Formula, Symmetry, Functional, Result
Li3N2, "Immm, No. 71", DFT-r2SCAN, ρ_calc 2.00 g/cc; ΔE vs. competing phases 87 meV/atom; cohesive energy (E_coh) 3.19 eV/atom; DOS at the Fermi level 0.21 per eV per atom
AlBr, "Cmcm, No. 63", r2SCAN+D4, ρ_calc 2.90 g/cc; ΔE vs. competing phases 249 meV/atom
MgCu2Si2, "I4/mmm, No. 139", DFT-PBEsol, ρ_calc 4.67 g/cc; ΔE vs. competing phases 62 meV/atom; DOS at the Fermi level 0.32 per eV per atom
KMnVO4, "R-3, No. 148", r2SCAN+U, ρ_calc 3.11 g/cc; ΔE vs. competing phases -25 meV/atom
ordered Cd0.25Zn0.75CN2, "C222, No. 21", r2SCAN+rVV10, ρ_calc 3.57 g/cc; ΔE vs. competing phases 26 meV/atom; cohesive energy (E_coh) 4.83 eV/atom
MgSc4Te4Se, "R3m, No. 160", r2SCAN+rVV10, ρ_calc 5.43 g/cc; ΔE vs. competing phases 84 meV/atom; cohesive energy (E_coh) 4.47 eV/atom; DOS at the Fermi level 0.59 per eV per atom
LiMgGeSi2N5, P21, DFT-r2SCAN, ρ_calc 3.68 g/cc; ΔE vs. competing phases 96 meV/atom; cohesive energy (E_coh) 5.04 eV/atom
WRe2Si5, "P4/mmm, No. 123", DFT-r2SCAN, ρ_calc 11.02 g/cc; cohesive energy (E_coh) 6.10 eV/atom; DOS at the Fermi level 0.122 per eV per atom
HfVF6, "Fm-3m, No. 225", DFT-r2SCAN, ρ_calc 4.26 g/cc; ΔE vs. competing phases -2 meV/atom; cohesive energy (E_coh) 5.73 eV/atom
W2Si3As3Se4, "P-6, No. 174", r2SCAN+D4, ρ_calc 6.01 g/cc; ΔE vs. competing phases 46 meV/atom
Pb3BiTe2, "I4/mmm, No. 139", r2SCAN+rVV10, ρ_calc 8.88 g/cc; ΔE vs. competing phases 52 meV/atom; cohesive energy (E_coh) 3.09 eV/atom; DOS at the Fermi level 0.31 per eV per atom
elpasolite K2NaFeF6, -, DFT-r2SCAN, ρ_calc 3.16 g/cc; ΔE vs. competing phases -35 meV/atom; cohesive energy (E_coh) 4.23 eV/atom
Si2P2S, "Imm2, No. 44", DFT-r2SCAN, ρ_calc 2.45 g/cc; ΔE vs. competing phases 20 meV/atom; cohesive energy (E_coh) 4.14 eV/atom
ScCrS3, "P6322, No. 182", DFT-r2SCAN, ρ_calc 3.35 g/cc; ΔE vs. competing phases 58 meV/atom; cohesive energy (E_coh) 4.83 eV/atom
Fe5Co5Al6Si4, I-4, DFT-r2SCAN, ρ_calc 6.55 g/cc; ΔE vs. competing phases 10 meV/atom; cohesive energy (E_coh) 4.77 eV/atom; DOS at the Fermi level 0.11 per eV per atom
TiSn3O8, Cmmm, DFT-r2SCAN, ρ_calc 6.31 g/cc; ΔE vs. competing phases 26 meV/atom; cohesive energy (E_coh) 5.31 eV/atom
pyrite-type CdSe2, "Pa-3, No. 205", r2SCAN+rVV10, ρ_calc 6.14 g/cc; ΔE vs. competing phases 18 meV/atom; cohesive energy (E_coh) 2.71 eV/atom
Ba12Rh5Ag, "C2/m, No. 12", r2SCAN+rVV10, ρ_calc 4.92 g/cc; ΔE vs. competing phases 40 meV/atom; cohesive energy (E_coh) 3.44 eV/atom; DOS at the Fermi level 0.72 per eV per atom
Li4Bi3, "P4/mmm, No. 123", vdW-DF3-opt2, ρ_calc 6.58 g/cc; ΔE vs. competing phases 21 meV/atom; DOS at the Fermi level 0.21 per eV per atom
K2NiO3, "Cmcm, No. 63", r2SCAN+U, ρ_calc 3.47 g/cc
Pa4TiMo, "P6/mmm, No. 191", DFT-PBEsol, ρ_calc 14.61 g/cc; ΔE vs. competing phases 48 meV/atom; DOS at the Fermi level 0.99 per eV per atom
In4Sn3, "R-3m, No. 166", DFT-r2SCAN, ρ_calc 7.21 g/cc; cohesive energy (E_coh) 2.65 eV/atom; DOS at the Fermi level 0.48 per eV per atom
ordered MgIn0.25Ga0.75SbSe, "Pm, No. 6", r2SCAN+rVV10, ρ_calc 4.52 g/cc; ΔE vs. competing phases 67 meV/atom; cohesive energy (E_coh) 3.33 eV/atom
Al2Si3C2, "Imma, No. 74", DFT-r2SCAN, ρ_calc 2.82 g/cc; ΔE vs. competing phases 663 meV/atom; cohesive energy (E_coh) 4.71 eV/atom; DOS at the Fermi level 0.29 per eV per atom